Simulation summary

crystal; space group; system; functional; result
Mo-Ru-Ag-Al compound Mo5RuAgAl; Pmm2; -; PBEsol; "DOS near E_F (about ±0.2 eV) 0.630 states/eV per atom; G_Hill 104.5 GPa; aggregate Young's modulus Y (VRH) 274.6 GPa; Poisson's ratio ν_H in the Hill approximation 0.313; polycrystalline longitudinal sound velocity 6.229 km s⁻¹; S-wave velocity of the polycrystalline material 3.248 km s⁻¹"
Mn-Fe-Pt-Ga compound MnFePtGa; F-43m; on the lattice of MnFeNiGa; PBEsol+SOC; "DOS near E_F (about ±0.2 eV) 0.532 states/eV per atom; highest spin moment of any atom 2.771 μB; maximum absolute local orbital moment 0.042 μB"